Q: What does PBEsol give for Ge2BiSb3Te8 [Cm] (-1.6% uniaxial strain along [100])?
A: The lattice constant a is 13.17 angstrom, the b lattice parameter is 6.020 angstrom, the lattice constant c is 12.24 angstrom, the crystal density is 6.522 g/cm^3, the average nearest-neighbor distance is 2.822 angstrom and the shortest Ge nearest-neighbour distance is 2.721 angstrom.

Q: What does r2SCAN give for TiZrLaKO$_6$ [No. 82] (-1.5% biaxial strain in the (001) plane)?
A: The lattice constant a is 5.538 angstrom, the lattice constant c is 8.245 angstrom, the crystal density is 5.426 g/cm^3, the average nearest-neighbor distance is 2.097 angstrom, the shortest O nearest-neighbour distance is 1.944 angstrom and the d$_{max}$ from O to its first coordination shell is 2.111 angstrom.

Task: estimate the PBE result for SnSi$_7$ (tin silicide) [No. 160].
Answer: lattice constant a 3.965 angstrom, lattice constant c 39.02 angstrom, crystal density 2.956 g/cm^3, average nearest-neighbor distance 2.389 angstrom, shortest Si nearest-neighbour distance 2.351 angstrom and d$_{max}$ from Si to its first coordination shell 2.615 angstrom

Task: estimate the PBE+U result for ZnCrNiO$_4$ (zinc chromium nickel oxide) [No. 74].
Answer: lattice constant a 5.903 angstrom, b lattice parameter 5.937 angstrom and lattice constant c 8.475 angstrom

When AlNaK2F6 (Fm-3m) is measured, a = 8.119 Å (cubic Fm3m elpasolite, X-ray diffraction) and the density is 3.002 g/cm³ (elpasolite, calculated from X-ray cell).
Q: What does PBEsol give for elpasolite AlNaK$_2$F$_6$?
A: The lattice constant a is 8.121 angstrom, the crystal density is 3.003 g/cm^3, the average nearest-neighbor distance is 2.073 angstrom, the shortest F nearest-neighbour distance is 1.819 angstrom and the d$_{max}$ from F to its first coordination shell is 1.819 angstrom.

Q: What does LDA give for Al$_3$P$_2$As [No. 44] (+2.4% biaxial strain in the (001) plane)?
A: The lattice constant a is 3.990 angstrom, the b lattice parameter is 11.96 angstrom, the lattice constant c is 5.365 angstrom, the crystal density is 2.824 g/cm^3, the average nearest-neighbor distance is 2.386 angstrom and the shortest P nearest-neighbour distance is 2.374 angstrom.

Task: estimate the PBE+D3(BJ) result for Al$_8$SeS$_7$ [No. 156] (at 0.5 GPa).
Answer: lattice constant a 3.560 angstrom, lattice constant c 31.33 angstrom, crystal density 2.507 g/cm^3, average nearest-neighbor distance 2.327 angstrom and mean Al-site bond distance (CN = 4) 2.387 angstrom

Task: estimate the PBE result for IrPtSi$_2$ (iridium platinum silicide) [No. 11].
Answer: lattice constant a 5.472 angstrom, b lattice parameter 3.582 angstrom, lattice constant c 6.095 angstrom, crystal density 12.33 g/cm^3, average nearest-neighbor distance 2.423 angstrom and β (conventional cell) 90.72 degrees

Q: What does PBEsol give for Sn3C2Ge [P3m1] (-2.4% biaxial strain in the (0001) plane)?
A: The lattice constant a is 3.659 angstrom, the lattice constant c is 19.68 angstrom, the crystal density is 6.590 g/cm^3, the average nearest-neighbor distance is 2.257 angstrom, the shortest C nearest-neighbour distance is 2.186 angstrom and the d$_{max}$ from C to its first coordination shell is 2.221 angstrom.

Q: What does r2SCAN give for Sn$_5$Ge$_{11}$ (tin germanide) [No. 156]?
A: The lattice constant a is 4.213 angstrom, the lattice constant c is 27.65 angstrom, the crystal density is 5.442 g/cm^3, the average nearest-neighbor distance is 2.527 angstrom, the shortest Sn nearest-neighbour distance is 2.607 angstrom and the d$_{max}$ from Sn to its first coordination shell is 2.842 angstrom.

Q: What does PBEsol give for Mg$_4$Cd$_3$S$_4$Se$_3$ [No. 160] (+1.2% biaxial strain in the (11-20) plane)?
A: The lattice constant a is 4.161 angstrom, the lattice constant c is 71.62 angstrom, the crystal density is 3.753 g/cm^3, the average nearest-neighbor distance is 2.506 angstrom, the shortest Se nearest-neighbour distance is 2.553 angstrom and the d$_{max}$ from Se to its first coordination shell is 2.648 angstrom.

Q: What does PBE give for Ga2CS [R3m] (+1% uniaxial strain along [0001])?
A: The lattice constant a is 3.508 angstrom, the lattice constant c is 18.83 angstrom, the crystal density is 4.556 g/cm^3, the average nearest-neighbor distance is 2.088 angstrom, the shortest Ga nearest-neighbour distance is 1.972 angstrom and the d$_{max}$ from Ga to its first coordination shell is 2.054 angstrom.

Q: What does PBEsol give for Al$_4$HfZrC$_5$ (aluminum hafnium zirconium carbide) [No. 160] (-1.2% biaxial strain in the (0001) plane)?
A: The lattice constant a is 3.281 angstrom, the lattice constant c is 40.97 angstrom, the crystal density is 5.707 g/cm^3, the average nearest-neighbor distance is 2.066 angstrom, the shortest Zr nearest-neighbour distance is 2.333 angstrom and the d$_{max}$ from Zr to its first coordination shell is 2.352 angstrom.

Q: What does PBEsol give for Mn$_6$O (manganese oxide) [No. 162]?
A: The lattice constant a is 4.497 angstrom, the lattice constant c is 3.923 angstrom, the crystal density is 8.351 g/cm^3, the average nearest-neighbor distance is 1.923 angstrom, the shortest O nearest-neighbour distance is 1.923 angstrom and the d$_{max}$ from O to its first coordination shell is 1.923 angstrom.

Q: What does PBE give for Ga$_3$AlO$_6$ (gallium aluminum oxide) [No. 8] (at 10 GPa)?
A: The lattice constant a is 11.99 angstrom, the b lattice parameter is 2.989 angstrom, the lattice constant c is 5.760 angstrom, the crystal density is 5.503 g/cm^3, the average nearest-neighbor distance is 1.849 angstrom and the shortest Ga nearest-neighbour distance is 1.828 angstrom.

In experiments on S (rhombic α, Fddd) at ambient pressure, the density is 2.07 g/cm³ (293 K).
Q: What does PBE+D3(BJ) give for S [P3121] (at 1.5 GPa)?
A: The lattice constant a is 4.058 angstrom, the lattice constant c is 4.447 angstrom, the crystal density is 2.519 g/cm^3, the average nearest-neighbor distance is 2.092 angstrom and the mean S-site bond distance (CN = 6) is 2.854 angstrom.

Q: What does PBE give for CdHgSe2 [P-4m2] (-0.5% biaxial strain in the (001) plane)?
A: The lattice constant a is 4.391 angstrom, the lattice constant c is 6.260 angstrom, the crystal density is 6.479 g/cm^3, the average nearest-neighbor distance is 2.690 angstrom, the shortest Se nearest-neighbour distance is 2.684 angstrom and the d$_{max}$ from Se to its first coordination shell is 2.709 angstrom.

Task: estimate the PBE+D3(BJ) result for TiZr2TaSe8 [C2/m] (-0.75% biaxial strain in the (100) plane).
Answer: lattice constant a 24.91 angstrom, b lattice parameter 3.570 angstrom, lattice constant c 6.185 angstrom, crystal density 6.501 g/cm^3, average nearest-neighbor distance 2.620 angstrom and shortest Se nearest-neighbour distance 2.575 angstrom

Q: What does PBE+U give for intermetallic Eu$_2$NdCd$_{11}$ [No. 71]?
A: The lattice constant a is 5.027 angstrom, the b lattice parameter is 10.21 angstrom and the lattice constant c is 14.21 angstrom.

Task: estimate the PBEsol result for Pd$_2$NiB$_3$ (palladium nickel boride) [No. 63] (+2% uniaxial strain along [010]).
Answer: lattice constant a 3.155 angstrom, b lattice parameter 23.64 angstrom, lattice constant c 3.038 angstrom, crystal density 8.910 g/cm^3, average nearest-neighbor distance 1.999 angstrom and shortest B nearest-neighbour distance 1.746 angstrom

Task: estimate the PBEsol result for LiSr$_2$Ge$_3$ (lithium strontium germanide) [No. 58] (-2% uniaxial strain along [010]).
Answer: lattice constant a 11.06 angstrom, b lattice parameter 11.50 angstrom, lattice constant c 4.576 angstrom, crystal density 4.567 g/cm^3, average nearest-neighbor distance 2.763 angstrom and shortest Li nearest-neighbour distance 2.771 angstrom

Q: What does LDA give for a 2D sheet of YCI (+3% uniaxial strain in its plane, at right angles to a shortest lattice vector)?
A: The lattice constant a is 3.797 angstrom, the b lattice parameter is 7.330 angstrom, the average nearest-neighbor distance is 2.232 angstrom, the thickness t measured between outermost atomic centres is 6.764 angstrom, the shortest C nearest-neighbour distance is 1.319 angstrom and the d$_{max}$ from C to its first coordination shell is 1.319 angstrom.

Q: What does PBEsol give for Ge$_3$Si$_3$N$_8$ [No. 174] (+1% biaxial strain in the (0001) plane)?
A: The lattice constant a is 7.912 angstrom, the lattice constant c is 2.982 angstrom, the crystal density is 4.255 g/cm^3, the average nearest-neighbor distance is 1.774 angstrom, the shortest Ge nearest-neighbour distance is 1.827 angstrom and the d$_{max}$ from Ge to its first coordination shell is 1.867 angstrom.

Q: What does PBE give for Ga$_5$P$_2$As$_2$Sb [No. 160] (-1.6% biaxial strain in the (10-10) plane)?
A: The lattice constant a is 4.078 angstrom, the lattice constant c is 49.06 angstrom, the crystal density is 4.876 g/cm^3, the average nearest-neighbor distance is 2.424 angstrom, the shortest Sb nearest-neighbour distance is 2.563 angstrom and the d$_{max}$ from Sb to its first coordination shell is 2.650 angstrom.